DFT results

## Hf_Ni defect 0.5 Å beneath the Ni/Si-terminated (111) surface of NiSi, lattice constants ordered b < a < c
BEEF-vdW on rescaled rev-vdW-DF2 geometries results
remark: the same calculation in rev-vdW-DF2 missed its lab check on pure metals; metastable, as a structure with a displaced host atom lies lower
substitution energy of Hf for Ni relative to solid Hf and ferromagnetic bulk Ni: 0.24 eV

## the reaction SiBr3CH3* → SiBr2CH3* + Br* on W(110)
rev-vdW-DF2 results
length of the breaking Si-Br bond in the transition state: 2.48 Å
transition-state imaginary-mode wavenumber with immobile slab atoms, sign dropped: 113 cm^-1
Bader charge on the adsorbate in the transition state (net): -0.37 e
change in forward activation energy on including zero-point energy: -0.03 eV

## amorphous InGaZnO4, In atom (bonded to 6 O; 3.96 Å from the defect) at an O vacancy holding two H (charge +2; as one H on metal and a hydroxyl; the missing O was bonded to 1 In, 1 Ga and 1 Zn; nearest metals Zn at 1.9 Å, Ga at 2.0 Å, In at 2.5 Å, Ga at 2.7 Å and Ga at 3.1 Å)
LAK on r²SCAN geometries results
remark: such values missed their lab check, which had only other elements; a learned potential made the glass
¹¹⁵In C_Q: -97 MHz

## c-indium oxide, Zn dopant on an In site (ZnIn), charge +1, spin 1, on the In site with 6 O at a mean 2.19 Å, about C2 symmetry, nucleus: In with 6 O at 2.13 to 2.29 Å, 4.79 Å from the atom with the most spin, mean of 2 alike
PBEsol on HSE06 geometries results
remark: a lower, rearranged state exists; the isotropic part lacks core polarization
¹¹⁵In isotropic hyperfine constant: -33.6 MHz
¹¹⁵In dipolar hyperfine coupling T (A∥ = A_iso + 2T): 1.40 MHz

## Y–O bond scission in Y(OH)2(H2O)-OY(OH)2(H2O), a molecular model of Y2O3, via acidic hydrolysis with H3O⁺ in water, 3 extra explicit H2O, [etchant] = 1 M, hydrolysis pathway
B3LYP-D4/C-PCM results
remark: this method missed its lab check; the metal has fewer neighbors than in many solids, so may react far more easily than its film; the metal may hold too few waters; ωB97M-V's barriers on metals are below measured ones; forms with a further bridge, which can be much lower, were left out
Gibbs energy change at 25 °C on going from the structure at the foot of the ωB97M-V barrier to the one at its top: 51.3 kJ mol⁻¹

## diamond cubic Si (space group Fd-3m), Ge on Si's site next to N on Si's site, in its lowest form at each charge
DD-r²SCAN results
P_min (q = +1, E_F at VBM), lowest principal value of the elastic dipole tensor P_ij (P > 0 for expansion): -14.4 eV
intermediate principal value of the elastic dipole tensor (positive = expansive) for charge state +1, Fermi level at the VBM: -14.4 eV
maximum principal elastic dipole, charge +1, E_F − E_VBM = 0 (positive for expansion): -11.7 eV

## bare monoclinic-phase ZrO2 (-111) substrate, N atom (in C2H6N; bonded to 2 C, and to Zr of the surface) of reacted Zr(NMe2)4 (split into C6H18N3Zr (on O and Zr) and C2H6N (on Zr)), surface concentration Γ = 0.75 nm⁻²
r²SCAN ΔSCF on r²SCAN+rVV10 geometries results
remark: its lab check passed, but had no case like this; other products may be lower
N 1s XPS peak position on a binding-energy scale zeroed at the adsorbate-free surface's vacuum level and calibrated with one measured line: 402.18 eV

## substitutional fluorine impurity (F_O) in an amorphous oxide of In and Ga in the atomic ratio 3:1, at an O position whose bonds measured 1.89 and 1.98 Å to Ga and 2.15 and 2.45 Å to In before the defect was created
DFT-r2SCAN results
remark: a learned potential made the glass; not checked against measurements; one site in one model
incorporation energy of ½F2 into the O vacancy (initial charge 0, final charge +1, Fermi energy at the CBM, negative if exothermic): -5.34 eV
incorporation energy of ½F2 into the O vacancy (initial charge +2, final charge +1, Fermi energy at the CBM, negative if exothermic): -3.46 eV

## α-cristobalite SiO2(101) with a single-silanol density of 4.9 nm⁻², band of the Si-O stretch of OH bonded to Si (mixed with the motion of the slab's own bonds; the higher in wavenumber of 2 such; one mode per cell) at the reacting site after the step Hf-O-H* + ZrCl4 → Hf-O-ZrCl3* + HCl (earlier: HfCl4 binds at O-H and loses Cl as HCl, then H2O replaces the grafted group's Cl with OH, releasing HCl (three times)), A_cell = 1.6 nm²
DFT-PBEsol results
remark: not checked against measurements; the product may have lower forms
absolute IR intensity A per cell (E-field perpendicular to the surface): 17 km/mol

## gaseous Mo(NtBu)(OH)2, name: (tert-butylimido)dihydroxomolybdenum
binary-encounter-Bethe (BEB) theory on Hartree-Fock orbitals with an ωB97M-V threshold results
remark: not checked against measurements; Hartree-Fock's electronic state may differ from DFT's; a ground state's spin is unsure
total electron-impact ionization cross section at 8 eV: 0.243 Å²
total electron-impact ionization cross section at 10 eV: 0.697 Å²
total electron-impact ionization cross section at 12 eV: 1.33 Å²
total electron-impact ionization cross section at 15 eV: 2.89 Å²
total electron-impact ionization cross section at 20 eV: 7.13 Å²
total electron-impact ionization cross section at 30 eV: 13.6 Å²

## amorphous Al2O3 with 7.2 OH/nm², inhibitor layer of hexamethyldisilazane (bound by SiMe3(NHSiMe3) + H* → SiC3H9* + SiC3H11N), slab cell with a surface area of 1.11 nm²
optB88-vdW//r²SCAN+rVV10 results
remark: r2SCAN+rVV10 missed its lab check on layers' densities and losses; one patch of a glass that a learned potential made; the slab has a lower form; this layer may not form
incremental reaction energy per molecule from 0 to 0.9 molecules per nm²: -0.97 eV
incremental reaction energy per molecule from 0.9 to 1.8 molecules per nm²: -1.00 eV
incremental reaction energy per molecule from 1.8 to 2.7 molecules per nm²: -0.89 eV
incremental reaction energy per molecule from 2.7 to 3.6 molecules per nm²: -0.20 eV

## 4H-silicon carbide, complex of a N dopant on a C site and a vacancy on the Si sublattice (NC–VSi), 4H polytype, charge 0, spin 3/2, on the hexagonal site of C and the quasi-cubic site of Si, about Cs symmetry, nucleus: C with 4 Si at 1.87 to 1.90 Å, 2.9 Å from the atom with the most spin, mean of 2 alike
PBEsol on HSE06 geometries results
remark: a state with opposed spins is lower; not HSE06's ground state
¹³C isotropic hyperfine parameter a_iso: 5.18 MHz
dipolar part of the ¹³C hyperfine interaction, (A∥ − A_iso)/2: 2.09 MHz
atomic spin population (Voronoi partitioning): 0.059 electrons

## single He atom on a pristine freestanding hexagonal SiO2 bilayer
r²SCAN+rVV10 results
ΔZPVE at the translocation transition state (free gas as reference): 0.033 eV

## Si–N scission of a water-solvated silicon nitride cluster (Si(NH2)2F-NH2) by HF in combination with the H3O⁺ cation, 3 additional explicit water molecules, 1 M preassociated etchant, associative pathway
DLPNO-CCSD(T)/CBS//B3LYP-D4 plus ωB97M-V/SMD solvation results
remark: this method missed its lab check
ΔG(separated reactants → reactant complex) at 25 °C: -19.9 kJ mol⁻¹
first transition-state Gibbs energy referenced to infinitely separated reactants (silicon–fluorine bond formation and 3 hydrogen transfers, 25 °C): -9.1 kJ mol⁻¹
Gibbs free energy of the first intermediate (adduct) relative to the separated reactants at 25 °C: -121.5 kJ mol⁻¹
G(INT2, adduct) − G(separated reactants) at 25 °C: -120.5 kJ mol⁻¹
Gibbs free energy of TS2 (Si–O bond formation) relative to the separated reactants at 25 °C: -90.0 kJ mol⁻¹
G(INT3, adduct) − G(separated reactants) at 25 °C: -118.0 kJ mol⁻¹

## beta-silicon nitride, vacancy on the Si sublattice (VSi), charge 0, spin 1, about Cs symmetry, nucleus: N with 3 Si at 1.73 to 1.74 Å, 2.73 Å from the atom with the most spin, mean of 2 alike
DFT-HSE06 results
smallest-magnitude principal value of the ¹⁴N hyperfine tensor: 0.62 MHz
principal component of A(¹⁴N) with the second-largest magnitude: 0.68 MHz
largest-magnitude principal component of the nitrogen-14 hyperfine interaction: 3.86 MHz
core spin-polarisation contribution to the ¹⁴N Fermi contact term: -0.99 MHz

## electron-impact polar dissociation of SeS gas to S⁻ + Se⁺
CCSD(T)//ωB97X-D3(BJ) results
remark: not checked against measurements
thermochemical reaction threshold ΔE(0 K): 11.24 eV